At the HSE06 level, the complex formed by Mg at the Ga position and Mn at the Ga position (MgGa–MnGa) in gallium nitride (charge state +1, S = 1, approximately Cs symmetry) shows a net spin magnetization summed over all Ga sites of 0.10 electrons, a net spin magnetization summed over all Mg sites of 0.00 electrons, a net spin magnetization summed over all Mn sites of 2.21 electrons and a net spin magnetization summed over all N sites of -0.31 electrons.
According to DD-PBE0 on HSE06 geometries, In on Ga's site next to Li on Ga's site in beta-Ga2O3 (C2/m) (charge -1, spin 1/2, on the Ga site with 4 O at a mean 1.84 Å and the Ga site with 6 O at a mean 2.00 Å, about C1 symmetry) has a net spin magnetization summed over all Ga sites of -0.01 electrons, a net spin magnetization summed over all In sites of 0.00 electrons, a net spin magnetization summed over all Li sites of 0.00 electrons and a net spin magnetization summed over all O sites of 1.02 electrons.